DFT results

trigonal MoNbS$_{3}$Se (P3m1, trigonal), +1.5% [11$\bar{2}$0] uniaxial strain | rVV10 (remark: without LO-TO splitting) | top zone-centre optical mode: 394 1/cm
tetragonal RuSrGe$_{3}$ (I4mm, tetragonal) | OFR2 | density of electronic states g(E) within roughly 0.2 eV on either side of the Fermi level: 0.553 states/eV per atom
orthorhombic GaPd$_{2}$Mg (Cmcm, orthorhombic) | r2SCAN+SOC | E$_{f}$: -0.7 eV per atom
orthorhombic Bi$_{2}$GeO$_{5}$ (Cmc2$_{1}$, orthorhombic), (100) in-plane biaxial strain of -0.75% | PET-OMAD-S (machine-learned potential) | total energy per atom referenced to zero strain: 0.453 meV per atom | average in-plane normal stress (+ tensile, − compressive): -0.722 GPa
tetragonal ordered BaS$_{0.5}$Te$_{0.5}$ (P4/mmm, tetragonal) | WC | computed band gap: 1.7 eV
trigonal ordered Hg$_{0.25}$Zn$_{0.75}$S$_{0.25}$Te$_{0.75}$ (P3m1, trigonal) | PBEsol+U | atomic volume: 27 Å³ per atom
kesterite SnZnCu$_{2}$Se$_{4}$, (100) in-plane biaxial strain of +1%, no out-of-plane cell relaxation | PBEsol | lowest optical phonon frequency at Γ (imaginary shown as negative): 61.38 1/cm
monoclinic Sn$_{2}$SrCs$_{2}$SeS$_{3}$ (Cm, monoclinic) | PBEsol | bulk modulus K: 23 GPa
rhombohedral SnB$_{2}$TiO$_{6}$ (R$\bar{3}$, rhombohedral) | PBEsol | lowest optical phonon frequency at Γ (imaginary shown as negative): -31.20 1/cm | average ε$_{∞}$: 5.896 | directionally averaged long-wavelength refractive index: 2.428 | extraordinary minus ordinary refractive index: -0.066
rhombohedral NbLa$_{2}$NaO$_{6}$ (R3, rhombohedral) | r²SCAN | ε$_{s}$: 23
rhombohedral BiK$_{2}$CsF$_{6}$ (R3, rhombohedral), at 6 GPa | HSE06 | computed band gap: 6.3 eV
rhombohedral Ga$_{2}$In$_{2}$N$_{3}$Sb (R3m, rhombohedral), at 4 GPa | PBEsol (remark: without LO-TO splitting) | top zone-centre optical mode: 639 1/cm
tetragonal InCuSiSe$_{4}$ (I$\bar{4}$, tetragonal) | DD-r2SCANH | computed smallest valence-to-conduction band gap at the same k-point: 2.273 eV
hexagonal Zn$_{3}$Cu$_{2}$Y (P6/mmm, hexagonal) | PBEsol | (ρλ)_ab: 11.25 10⁻¹⁶ Ω m² | ρλ figure of merit for c-axis transport: 9.064 10⁻¹⁶ Ω m² | Poisson's ratio from the Hill-averaged bulk and shear moduli: 0.284 | longitudinal wave speed c$_{L}$ in a polycrystal: 4.924 km s⁻¹ | shear sound speed (polycrystalline): 2.703 km s⁻¹ | Debye temperature derived from elastic moduli: 361.1 K
NbCo4Al (F-43m), +1.5% uniaxial strain along [001], other dimensions held | HSE06 | density of electronic states g(E) within roughly 0.2 eV on either side of the Fermi level: 0.560 states/eV per atom | total energy per atom referenced to zero strain: 2.720 meV per atom | axial stress under uniaxial loading (tensile positive): 4.904 GPa
monoclinic HgMnCl$_{2}$ (C2/m, monoclinic) | PBEsol+SOC | highest spin moment of any atom: 4.356 μ_B | largest magnitude of the atomic orbital moment μ$_{L}$: 0.004 μ_B
hexagonal ordered Si$_{0.5}$Ge$_{0.5}$ (P6$_{3}$mc, hexagonal), (10$\bar{1}$0) in-plane biaxial strain of +1%, no out-of-plane cell relaxation | HSE06 | lowest optical phonon frequency at Γ (imaginary shown as negative): 68.80 1/cm
Ba2PtSi (R3m) | r²SCAN | ρ$_{ab}$ (phonon-limited, 300 K): 56.62 μΩ cm | phonon-limited resistivity along the c axis at room temperature: 150.0 μΩ cm | total EPC strength λ: 0.913 | electron mean free path λ (300 K): 6.127 nm
tetragonal ordered Ga$_{0.2}$In$_{0.8}$N (I4/m, tetragonal) | SevenNet-l3i5 (machine-learned potential) | E$_{f}$: 0.2 eV per atom
CsHTe (P21/m) | r²SCAN | ε$_{s}$: 6
InSiP (R3m) | EV93 | computed band gap: 1.2 eV
tetragonal Ni$_{2}$RhSc (P4/mmm, tetragonal) | r2SCAN+rVV10 | atomic volume: 13 Å³ per atom
trigonal La$_{2}$SrSe$_{3}$ (P$\bar{3}$m1, trigonal) | r²SCAN | atomic volume: 29 Å³ per atom
tetragonal In$_{2}$AuSrGe (I4mm, tetragonal), -0.5% [110] uniaxial strain | r²SCAN | atomic volume: 25 Å³ per atom